DFT results

At the r2SCAN meta-GGA level, NiAs-type TiAs (space group P63/mmc) (at 8 GPa) shows a phonon-limited in-plane resistivity ρ$_{ab}$ at 300 K of 42.41 micro-ohm cm, a 300 K lattice-scattering resistivity along c of 19.98 micro-ohm cm, an electron-phonon coupling strength λ of 0.329 and a mean free path of electrons at 300 K of 4.322 nm.

At the M06-SX level, NaKInGaF6 (space group F-43m) shows a theoretical energy gap of 5.39 eV.

At the LAK level, monoclinic In$_3$Ca$_3$S$_3$I$_2$Cl (space group Cm, monoclinic) shows a hole effective mass m$_h$* harmonically averaged over directions of 0.625 m_e.

At the r2SCAN+D3(BJ) level, tetragonal HgLiFrS$_2$ (space group I$\bar{4}$m2, tetragonal) (applied [110]–[001] shear of +2.25%) shows an E$_{strained}$ − E$_{unstrained}$ of 0.688 meV atom⁻¹ and a τ of 0.377 GPa.

According to rSCAN, tetragonal In$_2$Ru (space group P4/mmm, tetragonal) has a heat of formation of -0.15 eV per atom.

At the r2SCAN+D3(BJ)-ATM level, RbGaBr2Cl (space group P-1) (remark: doubtful: it includes the strain energy of another functional's geometry) shows an energy of mixing ΔE$_{mix}$ (reference states: RbGaCl$_3$ and RbGaBr$_3$, both in space group C2/m) of -0.922 meV atom⁻¹.

At the r2SCAN meta-GGA level, monoclinic AlGa$_3$P$_2$As$_2$ (space group Cm, monoclinic) shows an atomic volume of 21.5 A^3/atom.

According to BEEF-vdW, tetragonal Hf$_2$GeN$_4$ (space group I$\bar{4}$2d, tetragonal) (uniaxially strained by +1.2% along [001]) has an atomic volume of 13.1 A^3/atom.

According to DFT (PBEsol), orthorhombic RhAl$_2$Ru$_3$Mo$_2$ (space group Amm2, orthorhombic) has a compression modulus of 251 GPa.

According to DFT (PBEsol), tetragonal Au$_2$Ti (space group I4/mmm, tetragonal) (uniaxially strained by +1.6% along [100]) has a frequency of the lowest Γ-point optical mode (negative values denote imaginary frequencies) of 118.5 1/cm.

At the DFT-LDA level, MnReRh4Al6 (space group I4/mmm) (remark: doubtful: it includes the strain energy of another functional's geometry) shows a heat of formation of -0.74 eV per atom.

At the HSE06+D3 level, monoclinic AlInCl$_6$ (space group C2, monoclinic) (biaxially strained by +0.5% in the (001) plane) shows a theoretical lowest direct bandgap of 5.378 eV, an E$_{strained}$ − E$_{unstrained}$ of 0.197 meV atom⁻¹ and a mean in-plane stress (negative in compression) of 0.376 GPa.

According to r2SCAN meta-GGA, tetragonal Al$_2$In$_2$CaBaTe$_8$ (space group P422, tetragonal) (biaxially strained by -2% in the (001) plane) has a frequency of the lowest Γ-point optical mode (negative values denote imaginary frequencies) of 41.95 1/cm, an average high-frequency dielectric constant of 7.617 and an orientationally averaged refractive index in the long-wavelength limit of 2.760.

According to DFT-LDA, rhombohedral Ga$_4$B$_3$Sb$_7$ (space group R3m, rhombohedral) has a DOS within ~0.4 eV of E$_F$ of 0.072 states/eV per atom.

According to r2SCAN meta-GGA, monoclinic V$_2$MgO$_6$ (space group C2/m, monoclinic) (remark: doubtful: this method may have relaxed the cell to another structure than the given one) has a theoretical energy gap of 2.95 eV.

According to HSE06 hybrid DFT, orthorhombic Al$_6$Fe$_3$Ti$_2$Hf (space group Imm2, orthorhombic) (remark: doubtful) has a m$_e$* of 0.58 m_e.